DFT results

Zr6CoIn2 (P-62m), Sc_Zr (13-fold site), 1 of 18 replaced | HSE | substitution energy E_sub -0.30 eV
2H-molybdenum diselenide (P63/mmc), Ca_Mo, 12.5% Ca substitution | SOGGA11-X | largest on-site spin moment 0.523 Bohr magnetons
Nb4NiPt (P4mm) | vdW-DF3-opt2 | average DOS within approximately ±0.4 eV of the Fermi level 0.870 states/eV per atom | energy of mixing ΔE_mix (reference states: Nb2Pt and Nb2Ni, both in space group P4/nmm) -8.132 meV/atom
LaAg2Si2 (I4/mmm), (100)-oriented surface, film thickness 6.4 Å | GGA-PBEsol | surface energy per unit area 1.47 J/m²
Li2RaGeSe4 (I-42m), (100)-oriented surface, film thickness 3.5 Å | GGA-PBEsol | calculated lowest direct band-gap energy E_dir 1.770 eV
Fe3CoNi, slab model of the (11-20) surface, thickness ≈ 7 Å, Mn substituted for the outermost Fe | r²SCAN | magnetic moment per atom 2.48 μB/atom
Sc6TeO12 (R-3), Pb_Sc, 1 of 12 replaced | HSE | calculated widest band gap in the vicinity of the Fermi level 2.140 eV | calculated electronic gap between occupied and empty levels 0.959 eV | total spin moment per cell 1 Bohr magnetons | largest on-site spin moment 0.218 Bohr magnetons
Co2Rh4Ni5 (P-1) | HSE (remark: doubtful) | magnetic moment per atom 1.08 μB/atom
PbO2 (Pnma), Au substituting for Pb, 1 in 8 | HSE (remark: doubtful: it includes the strain energy of another functional's geometry) | substitution energy E_sub 4.08 eV
Pt3In2 (P63/mmc) | r2SCAN+rVV10 (remark: doubtful) | average DOS within approximately ±0.4 eV of the Fermi level 0.201 states/eV per atom
Ga2PAs (R-3m) | HSE | calculated lowest direct band-gap energy E_dir 1.734 eV; vs experimental value: GaP0.5As0.5 (alloy, F-43m): smallest direct gap 2.04 eV (polycrystal, 1e+17 carriers per cm³, 300 K, electroreflectance)
PtS (P42/m), Ta substituting for Pt (site 1 of 3), 1 in 16 | r²SCAN | cell parameter a 6.466 angstrom | lattice parameter c 6.632 angstrom | mean dopant–neighbour distance over the 4 closest atoms 2.497 angstrom | relative variation of the volume per atom 0.721 %
ordered Mg1.5Zn0.5IrSi (P3m1), Cu_Mg (next to 4 Ir, 4 Mg and 3 Si), 1 of 12 replaced | r²SCAN | substitution energy E_sub 0.69 eV
RhIr2Te6 (C2/m), (100)-oriented surface, film thickness 10.0 Å | WC | WF 4.75 eV
GeSi11 (Fmm2), Vac_Si× (site 7 of 8), 36 atoms per supercell | HSE (remark: doubtful: the moment doesn't fit the electron count, so bands are partly filled on this k-mesh) | calculated electronic gap between occupied and empty levels 0.000 eV | total spin moment per cell 1 Bohr magnetons | largest on-site spin moment 0.186 Bohr magnetons
Rb2AuBi (Cmcm), Sr_Rb, 1 of 16 replaced | r²SCAN | cell parameter a 11.19 angstrom | b lattice parameter 7.929 angstrom | lattice parameter c 7.201 angstrom | mean dopant–neighbour distance over the 15 closest atoms 4.115 angstrom | relative variation of the volume per atom -0.238 %